aqueous Si-N scission of Si(NH$_{2}$)(OH)$_{2}$-NH$_{2}$ (SiN cluster model) by 2 HF, 3 additional explicit water molecules, 1 M preassociated etchant, associative pathway / r2SCAN-D4/SMD//B3LYP-D4 (remark: this method missed its lab check) / Gibbs energy of the third intermediate relative to the separated reactants (adduct, 25 °C) -118.8 kJ/mol / Gibbs energy of the fourth transition state relative to the separated reactants (Si-N breaks, 25 °C) -77.1 kJ/mol / Gibbs energy of the product complex relative to the separated reactants (25 °C) -131.4 kJ/mol
aqueous-phase scission of the titanium–oxygen bond in Ti(OH)$_{3}$-OTi(OH)$_{3}$ (a molecular model for TiO$_{2}$) by H$_{2}$O$_{2}$ (whose oxygen–oxygen bond stays intact), microsolvated by 3 extra waters, 1 mol/L etchant, metal binds the entering ligand first / r2SCAN-D4/SMD//B3LYP-D4 (remark: this method missed its lab check; includes the metal's uptake of water; the metal may hold too few waters; forms with a further bridge, which can be much lower, were left out) / Gibbs energy of the third intermediate relative to the separated reactants (with the bond whole and a new group other than water on the metal, 25 °C) -51.0 kJ/mol / Gibbs energy of the fourth transition state relative to the separated reactants (Ti-O breaks, 25 °C) -1.9 kJ/mol